bare, unpassivated amorphous InGaZnO₄, surface O atom (bonded to H, Ga and In; level with the adsorbate-free surface's top heavy atom) beside reacted HCOOH (split into CHO2 (on In and Zn) and H (on O)), coverage = 0.86/nm2 | r2SCAN on r2SCAN+rVV10 geometries (remark: one small patch, and a learned potential made the glass; other products may be lower) | Q_Bader of O (ground state) -1.24 e | final-state partial charge on O from Bader analysis, including the charge of the core hole -0.84 e
cubic AlPt (P2₁3, #198), freestanding 0.49-nm-thick (100)-oriented thin film, 4 layers of atoms, each face ending in aluminum and platinum, cut 0.92 Å above the Al/Pt layer beneath | RPBE on rescaled r2SCAN geometries | N(EF) 0.388 states/(eV atom)
intermediate on the gas-phase potential energy surface for Rh(CH₂CHCH₂)(CO)₂ + Si₂H₆ → Rh(SiH₃)(CO)₂ + SiH₃CH₂CHCH₂, on the singlet surface, with no reacting bonds present except the existing Rh–C and the new Rh–Si | ωB97M-V//ωB97X-D3(BJ) (remark: not checked against measurements) | enthalpy at 298 K with respect to the infinitely separated reactants -69.7 kJ mol⁻¹
gas-phase reaction Si(CH3)3(N(CH3)2) + SiH(OSiH3)3 → Si(CH3)3(Si(OSiH3)3) + HN(CH3)2, second reactant: a molecular model of a hydride; surface modeled: silica | ωB97X-D3(BJ) | Δ‡S at 298 K and 1 bar (singlet PES, referenced to separated reactants) -202.1 J/(mol K) | ΔZPVE from the separated reactants to the singlet TS 13.3 kJ mol⁻¹
polar o-phase (Pca21) ZrO₂ (010) film with 8 layers of metal ions and vacuum on both sides, polar axis along c, 2 H₂O adsorbed on each surface per 27 Å² cell | r2SCAN on r2SCAN+rVV10 geometries (remark: not checked against measurements) | relative energy ΔE taking the bulk m-phase (P21/c) and isolated H₂O at 0 K as zero 15.7 meV per cation | energy of the parent bulk crystal relative to the bulk monoclinic (P21/c) phase 50.0 meV per cation
diamond cubic Si (Fd-3m), B on Si's site next to Sn on Si's site, charge -1, C3v symmetry | HSE06 at r2SCAN's lattice | average B–Si bond length (3 bonds of the defect B, 64-site supercell, single k-point) 2.058 angstrom
one Ne atom on free-standing monolayer 1T-HfS2 with one S vacancy in the upper face | r2SCAN+rVV10 (remark: r2SCAN+rVV10 missed its lab check on the few such cases measured) | transition-state energy ETS for crossing the membrane, relative to the free gas 3.52 eV | adsorption energy (in its physisorption well on the upper side, negative if bound) -0.131 eV | adsorption energy (in its physisorption well on the way out below, negative if bound) -0.051 eV | barrier to pass through the sheet from its physisorption well on the upper side 3.65 eV
bare Ir(111), reaction SiH2Cl* → SiH2* + Cl* (further dissociation; following SiH2Cl2 → SiH2Cl* + Cl*; the grafted Si is bonded to two Ir of the surface), 1.02 nm² cell | RPBE//r2SCAN+rVV10 (remark: not checked against measurements; a ligand had already left the adsorbed group, unlike in the equation; the starting fragment isn't quite the equation's) | reaction energy (negative = exothermic) 0.15 eV | ΔEr (product at best site found) 0.13 eV
gas-phase reaction TiCl(OH)3 → Ti(OH)3 + Cl | ωB97M(2)//PBE0-D3(BJ) | bond strength as the dissociation enthalpy at T = 298 K 407.8 kJ mol⁻¹
low-cristobalite SiO₂(101) with 4.9 single silanol groups per square nanometre, reaction Ge-O-H* + Hf(NMe2)4 → Ge-O-Hf(NMe2)3* + HNMe2 (next cycle's ligand exchange; following O-H* + GeCl4 → O-GeCl3* + HCl and then O-GeCl3* + H2O → O-GeCl2(OH)* + HCl and then O-GeCl2(OH)* + H2O → O-GeCl(OH)2* + HCl and then O-GeCl(OH)2* + H2O → O-Ge(OH)3* + HCl; the grafted Ge is bonded to one O of the surface), periodic surface cell, 1.63 nm² | ωB97M-V//r2SCAN+rVV10 (remark: not checked against measurements; includes a rearrangement after desorption; other bonds change too) | desorption energy of the volatile product -0.07 eV
cubic O₃Y₂, B dopant on an O site (B_O) | G₀W₀@r2SCAN + r2SCAN relaxation energies (remark: an unsure finite-size correction; a charge may not be stable; the host's gap may be too narrow; the carriers probably lie mostly on the host's atoms; not converged with the cell's size; not checked against measurements) | (4+/3+) thermodynamic transition level above the valence band edge 2.73 eV
cyclo[C(CH(CH₃)₂)CH₂CH₂CH(CH₃)CHCH](ads) on Ru(101̄5) | rev-vdW-DF2 | d_min(C–Ru), adsorbate C to surface Ru 2.14 angstrom | longest C-C bond length in the adsorbate 1.54 angstrom